Calculated properties

With r2SCAN+SOC, we obtain for the (10-10) surface of hexagonal CaPt2In (P63/mmc) (film thickness 11.8 Å) an E_surf of 1.32 J/m².

With DFT (r2SCAN), we obtain for the (010) surface of orthorhombic PtAl3 (Pnma) (film thickness 11.5 Å) an E_surf of 1.54 J/m².

With MACE-MPA-0 (machine-learned potential), we obtain for the (11-20) surface of rhombohedral HgZn4Se2Te3 (R3m) (film thickness 6.3 Å) an E_surf of 0.16 J/m².

With DFT-PBEsol, we obtain for the (11-20) surface of Nb2CP MAX phase (film thickness 6.5 Å) an E_surf of 2.77 J/m².

With PET-OMat-S (machine-learned potential), we obtain for the (001) surface of orthorhombic Nb6Mo5Ge (Immm) (film thickness 20.3 Å) an E_surf of 2.68 J/m².

With vdW-DF-C09, we obtain for the (001) surface of monoclinic LiInSi2O6 (C2/c) (film thickness 5.1 Å) (remark: doubtful: it includes the strain energy of another functional's geometry) an E_surf of 1.65 J/m².

Calculations on the (110) surface of BaYPt2 (P4/mmm) (7.5 Å film) with hybrid DFT (HSE06) (remark: doubtful: it includes the strain energy of another functional's geometry) yield an E_surf of 0.70 J/m².

Calculations on the (100) surface of Cd4ZnSTe4 (Imm2) (6.7 Å film) with PET-MAD-S 1.6 (machine-learned potential) (remark: doubtful: the cells may differ in a second way, such as a distortion that only some of them made, so their differences needn't come from the stated change) yield an E_surf of 0.34 J/m².

With DFT-PBEsol, we obtain for the (100) surface of PtCu3 (I4/mmm) (7.4 Å film) an E_surf of 1.96 J/m².

With hybrid DFT (HSE06), we obtain for the (101) surface of tetragonal VRu3Ge2 (P4/mmm) (film thickness 8.5 Å) (remark: doubtful: it includes the strain energy of another functional's geometry) an E_surf of 2.50 J/m².

Calculations on the (100) surface of tetragonal UCuPO (P4/nmm) (film thickness 3.7 Å) with LDA+U (remark: doubtful: it includes the strain energy of another functional's geometry) yield an E_surf of 1.49 J/m².

With hybrid DFT (HSE06), we obtain for the (001) surface of B1 PuSb (film thickness 12.3 Å) (remark: doubtful: it includes the strain energy of another functional's geometry) an E_surf of -0.36 J/m².

Calculations on the (100) surface of tetragonal TiPtO4 (I41md) (film thickness 9.7 Å) with r2SCAN+D3(BJ) yield an E_surf of 1.62 J/m².

Calculations on the (110) surface of monoclinic CoNi2 (C2/c) (film thickness 10.6 Å) with MACE-MPA-0 (machine-learned potential) yield an E_surf of 2.72 J/m².

Calculations on the (100) surface of orthorhombic Pd3Au3Cu2 (Immm) (film thickness 9.8 Å) with r2SCAN+SOC (remark: doubtful: it includes the strain energy of another functional's geometry) yield an E_surf of 1.60 J/m².

Calculations on the (110) surface of tetragonal La5Ag3 (P4/mmm) (film thickness 10.6 Å) with DFT (r2SCAN) yield an E_surf of 0.77 J/m².

With optB86b-vdW, we obtain for the (0001) surface of trigonal Ir2In3 (P-3m1) (film thickness 22.0 Å) (remark: doubtful: it includes the strain energy of another functional's geometry) an E_surf of 1.15 J/m².

Calculations on the (110) surface of tetragonal Hf5RuRh4 (P4/mmm) (film thickness 9.3 Å) with hybrid DFT (HSE06) (remark: doubtful: it includes the strain energy of another functional's geometry) yield an E_surf of 1.63 J/m².

With TM, we obtain for the (0001) surface of rhombohedral Pt3Ag2 (R-3m) (film thickness 11.7 Å) (remark: doubtful: it includes the strain energy of another functional's geometry) an E_surf of 1.65 J/m².

With hybrid DFT (HSE06), we obtain for the (100) surface of monoclinic Sc2NiCu6 (C2/m) (film thickness 10.9 Å) (remark: doubtful: it includes the strain energy of another functional's geometry) an E_surf of 1.69 J/m².

Calculations on the (11-20) surface of rhombohedral Fe2Co2Ni (R3m) (film thickness 4.9 Å) with DFT-PBEsol yield an E_surf of 2.75 J/m².

With hybrid DFT (HSE06), we obtain for the (010) surface of La6BiSe5 (C2/m) (6.5 Å film) (remark: doubtful: it includes the strain energy of another functional's geometry) an E_surf of 0.86 J/m².

With HISS, we obtain for the (10-11) surface of hexagonal WN2 (P6422) (film thickness 11.9 Å) (remark: doubtful: it includes the strain energy of another functional's geometry) an E_surf of 1.81 J/m².

Calculations on the (010) surface of monoclinic Sr3RuC4 (C2/m) (film thickness 3.7 Å) with r2SCAN+SOC (remark: doubtful: it includes the strain energy of another functional's geometry) yield an E_surf of 0.85 J/m².

Calculations on the (001) surface of tetragonal Ti4MoC4 (I4/m) (film thickness 4.3 Å) with r2SCAN+SOC yield an E_surf of 1.81 J/m².

Calculations on the (11-20) surface of Y2SnN (P63/mmc) (8.7 Å film) with hybrid DFT (HSE06) (remark: doubtful: it includes the strain energy of another functional's geometry) yield an E_surf of 1.21 J/m².

With DFT-PBEsol, we obtain for the (010) surface of monoclinic KGeF2Cl (P21/m) (film thickness 8.8 Å) an E_surf of 0.14 J/m².

With hybrid DFT (HSE06), we obtain for the (100) surface of orthorhombic Pd3In2As (Cmc21) (film thickness 5.8 Å) (remark: doubtful: it includes the strain energy of another functional's geometry) an E_surf of 0.96 J/m².

With DFT (r2SCAN), we obtain for the (110) surface of tetragonal Y4PtIn3 (P4/mmm) (film thickness 12.5 Å) an E_surf of 0.94 J/m².

Calculations on the (101) surface of tetragonal Hf8Sn (I4/mmm) (film thickness 7.8 Å) with HISS (remark: doubtful: it includes the strain energy of another functional's geometry) yield an E_surf of 2.22 J/m².

With DFT (LDA), we obtain for the (001) surface of Y2C (Fd-3m) (10.2 Å film) (remark: doubtful: it includes the strain energy of another functional's geometry) an E_surf of 1.15 J/m².

Calculations on the (100) surface of tetragonal Ba2YO3F (P4/nmm) (film thickness 8.7 Å) with TM (remark: doubtful: it includes the strain energy of another functional's geometry) yield an E_surf of 0.73 J/m².